A substitutional lead impurity at the silver site (PbAg) in AgCuSn (F-43m) (1 out of 8) was studied in optB88-vdW, where its density of states N(E) averaged over approximately EF ± 0.4 eV equals 0.360 states/eV per atom. Co2Pt3Ni4 (C2/m) was studied in HSE06 hybrid DFT, where its formation energy per atom equals -0.34 eV/atom. Within MACE-MPA-0+D3(BJ) (machine-learned potential), the neutral oxygen vacancy (VO) (next to 1 In) in Ba2InO3Br (P4/nmm) (28-atom supercell, elemental reference states) is found to have an E_f of 4.85 eV. Within MACE-MPA-0 (machine-learned potential), the (11-20) face of Al4P2AsSb (P3m1) (6.0-Å-thick slab) is found to have a surface energy of 0.55 J m⁻². A neutral La vacancy in CaLa2CoBi (P4/mmm) (30-atom cell) was studied in DFT (PBEsol), where its density of states N(E) averaged over approximately EF ± 0.4 eV equals 0.605 states/eV per atom. A slab cut parallel to the (110) plane of Y3ZnGa2 (approximately 10 Å thick, with Sn on the outermost Ga sites) was studied in DFT (PBEsol), where its E_vac − EF equals 3.88 eV. The (10-10) face of Mg3La3AuIn2 (P-62m) (13.3-Å-thick slab) was studied in BLYP, where its E_vac − EF equals 2.09 eV. A substitutional gallium impurity at the silicon site (GaSi) in MgSnSi2O7 (C2) (1 out of 6) was studied in r2SCAN meta-GGA, where its total spin magnetic moment of the cell equals 1 μ_B and its maximum atom-resolved spin moment equals 0.176 μ_B. The (10-10) face of MgCdZnS3 (P63mc) (10.3-Å-thick slab) was studied in HSE06 hybrid DFT, where its calculated minimum direct energy gap equals 0.999 eV. Within SevenNet-0+D3(BJ) (machine-learned potential), Sr8SiGe3O16 (P1) is found to have an atomic volume of 14.8 Å³/atom. Pt3Ni4 (Immm) was studied in MACE-MPA-0 (machine-learned potential), where its shear modulus (VRH average) equals 84.47 GPa, its Young's modulus (Voigt–Reuss–Hill average) equals 224.8 GPa, its Poisson's ratio (Voigt–Reuss–Hill average) equals 0.331, its longitudinal sound velocity vl (polycrystalline) equals 4.744 km s⁻¹, its transverse sound velocity vt of the polycrystalline aggregate equals 2.385 km s⁻¹ and its Debye temperature derived from elastic moduli equals 337.8 K. A substitutional lead impurity at the iridium site (PbIr) in LaIrSiN (P4/nmm) (1 out of 8) was studied in DFT (PBEsol), where its density of states N(E) averaged over approximately EF ± 0.4 eV equals 0.349 states/eV per atom. The neutral arsenic vacancy (VAs) (next to 1 B) in Al3B2As5 (Cm) (calculated in a cell of 30 atoms) was studied in r2SCAN+rVV10, where its total spin magnetic moment of the cell equals 1 μ_B and its maximum atom-resolved spin moment equals 0.176 μ_B. Within MACE-MPA-0 (machine-learned potential), a substitutional palladium impurity at the nickel site (PdNi) in Ni3Ga7 (Im-3m) (1 out of 12) is found to have a substitution energy of -0.25 eV. Within optB88-vdW, BaZnSeS (P2/m) is found to have an alloy formation enthalpy from the P42/m parent compounds BaZnSe2 and BaZnS2 of -5.271 meV/atom. Within r2SCAN meta-GGA, Ca substituting for Cu (site 1 of 2) in Cu3Nb2O8 (P-1) (1 in 6) (remark: not the ground state) is found to have a total spin magnetic moment of the cell of 5 μ_B and a maximum atom-resolved spin moment of 0.692 μ_B.